Simulation summary

## monoclinic ZrO2 (P2_1/c), Pt on the Zr site, charge +1, spin 1/2, about C1 symmetry, nucleus: O with 1 Pt at 2.00 Å and 3 Zr at 2.18 to 2.34 Å, 3.93 Å from the atom with the most spin
r²SCAN on HSE06 geometries results
remark: in a test radical the isotropic part was over 25% off the all-electron value
isotropic ¹⁷O hyperfine coupling a: -1.75 MHz
axial ¹⁷O hyperfine coupling b (A∥ = a + 2b): -6.64 MHz

## corundum (Al2O3), C on the Al site complexed with F on the O site, charge +1, spin 1/2, about C1 symmetry, nucleus: O with 1 C at 1.39 Å and 3 Al at 1.97 to 2.19 Å, 1.39 Å from the atom with the most spin
DD-PBE0 on HSE06 geometries results
isotropic ¹⁷O hyperfine coupling a: -15.4 MHz
axial ¹⁷O hyperfine coupling b (A∥ = a + 2b): -13.9 MHz
quadrupole coupling eQVzz/h of ¹⁷O: -9.06 MHz
net spin on the atom (in its Voronoi cell): 0.067 electrons